NiSn3Zr5 (space group P63/mcm, hexagonal) by r2SCAN -> interband ε2 (0.5 eV) 60, interband ε2 (0.75 eV) 33, interband ε2 (1 eV) 28, interband ε2 (1.25 eV) 19, interband ε2 (1.5 eV) 18, interband ε2 (2 eV) 17
PdRhTa (space group I4mm, tetragonal) by r2SCAN -> interband ε2 (0.5 eV) 43, interband ε2 (0.75 eV) 25, interband ε2 (1 eV) 18, interband ε2 (1.25 eV) 19, interband ε2 (1.5 eV) 17, interband ε2 (2 eV) 12
CaMg4Ag2 (space group P42/mnm) by r2SCAN -> interband ε2 (0.5 eV) 79, interband ε2 (0.75 eV) 47, interband ε2 (1 eV) 41, interband ε2 (1.25 eV) 27, interband ε2 (1.5 eV) 22, interband ε2 (2 eV) 13
Sc4CuZn2Al (space group R-3m) by r2SCAN -> interband ε2 (0.5 eV) 32, interband ε2 (0.75 eV) 11, interband ε2 (1 eV) 9.2, interband ε2 (1.25 eV) 16, interband ε2 (1.5 eV) 20, interband ε2 (2 eV) 18
AuSc (space group P21/m, monoclinic) by r2SCAN -> interband ε2 (3 eV) 9.0, interband ε2 (5 eV) 6.4
ZrPt4In (space group Cmcm) by r2SCAN -> interband ε2 (0.5 eV) 35, interband ε2 (0.75 eV) 29, interband ε2 (1 eV) 25, interband ε2 (1.25 eV) 27, interband ε2 (1.5 eV) 27, interband ε2 (2 eV) 24
YAuZn2Al (space group Imm2) by r2SCAN -> interband ε2 (3 eV) 11, interband ε2 (5 eV) 6.5
GaNi2Pt (space group P4/mmm, tetragonal) by r2SCAN -> interband ε2 (3 eV) 12, interband ε2 (5 eV) 6.8
HfTi2TaN4 (space group P2/m) by r2SCAN -> interband ε2 (0.5 eV) 66, interband ε2 (0.75 eV) 17, interband ε2 (1 eV) 8.2, interband ε2 (1.25 eV) 5.8, interband ε2 (1.5 eV) 4.7, interband ε2 (2 eV) 2.6
B2MgRu (space group Pnma, orthorhombic) by r2SCAN -> interband ε2 (3 eV) 11, interband ε2 (5 eV) 8.4
Ca4AuSn3 (space group Pmm2) by r2SCAN -> interband ε2 (3 eV) 9.8, interband ε2 (5 eV) 6.5
NiP2Ti (space group P4/nmm, tetragonal) by r2SCAN -> interband ε2 (3 eV) 15, interband ε2 (5 eV) 9.7